{"compound": "LiYPdPb", "space_group": "F-43m, #216", "system": "lattice fixed to that of LiYPdSn", "method": "GW (G0W0@r2SCAN)", "theoretical band gap [eV]": 0.60}
{"compound": "MgYAg2", "space_group": "Fm-3m, #225", "method": "LAK", "density of states within about 0.2 eV of the Fermi level [states/eV per atom]": 0.689, "mean Fermi velocity [10⁵ m/s]": 5.241}
{"compound": "Nb3B2", "space_group": "P4/mbm, #127", "system": "lattice fixed to that of V3B2", "method": "DFT-PBEsol", "density of states within about 0.2 eV of the Fermi level [states/eV per atom]": 0.232}
{"compound": "ZrTiSnS6", "space_group": "P3m1, #156", "system": "uniaxial [11-20] strain of +2%", "method": "PET-OMAD-S+D3(BJ) (machine-learned potential)", "energy relative to the unstrained cell [meV/atom]": 3.038, "uniaxial stress, positive in tension [GPa]": 2.435}
{"compound": "Cu2Al3", "space_group": "P-3m1, #164", "method": "PET-OMat-S (machine-learned potential)", "volume [Å³ per atom]": 14.9}
{"compound": "hexagonal InGaO3", "space_group": "P6_3/mmc, #194", "method": "DFT-HSE06", "theoretical smallest direct gap [eV]": 3.480, "measured": "InGaO3 (β-Ga2O3 type, C2/m): band gap = 3.3 eV (approximate)"}
{"compound": "La2AsS", "space_group": "P4/mmm, #123", "method": "HISS", "elastic Debye temperature [K]": 317.1}
{"compound": "ScNi5", "space_group": "Cmmm, #65", "method": "DFT-HSE06", "magnetic moment [μB per atom]": 0.49}
{"compound": "Cd2AgAlTe4", "space_group": "I-42m", "method": "DFT-r2SCAN", "electron effective mass [electron masses]": 0.12}
{"compound": "SrLaAg2Sn2", "space_group": "P-3m1", "system": "on the lattice of SrLaAg2Ge2", "method": "DFT-HSE06", "remark": "doubtful: it relaxed to a cell whose proportions differ from the given one's by over 8%", "theoretical band gap [eV]": 0.00}
{"compound": "CaTiCu2Ge", "space_group": "I-4m2, #119", "method": "optPBE-vdW", "formation energy [eV per atom]": -0.26}
{"compound": "ScCa2BiO6", "space_group": "R3", "method": "DD-RSH-CAM", "theoretical band gap [eV]": 5.09}
{"compound": "Co4Ni2Pt3", "space_group": "C2/m, #12", "method": "DFT-PBEsol", "energy of mixing from Ni2Pt and Co2Pt in the P-3m1 structure [meV/atom]": -6.715, "Poisson's ratio (Hill average)": 0.295, "longitudinal speed of sound in a polycrystal [km/s]": 5.365, "transverse speed of sound in a polycrystal [km/s]": 2.892, "elastic Debye temperature [K]": 416.2}
{"compound": "Cu2HgGeSe2Te2", "space_group": "Fmm2", "system": "+0.8% biaxial strain in the (010) plane", "method": "PET-OMAD-S (machine-learned potential)", "remark": "without LO-TO splitting", "highest zone-center phonon [cm⁻¹]": 230}
{"compound": "Ni5InTe", "space_group": "P4/mmm, #123", "method": "DFT-PBEsol", "lowest optical phonon at the zone centre (negative if imaginary) [cm⁻¹]": 98.32, "resistivity from phonons at 300 K (in the basal plane) [μΩ cm]": 21.50, "resistivity from phonons at 300 K (along c) [μΩ cm]": 14.07, "electron-phonon coupling constant λ": 0.228, "electrons' mean free path at 300 K [nm]": 7.902}
{"compound": "TiMoGe4", "space_group": "C2/m, #12", "method": "DFT-HSE06", "density of states within about 0.2 eV of the Fermi level [states/eV per atom]": 0.272}